Calculated properties

DFT-PBEsol run on Sc2RuIr, (110)-cut slab, about 9 Å thick, with cobalt in place of the outermost iridium finished: E_vac − E_F = 4.0 eV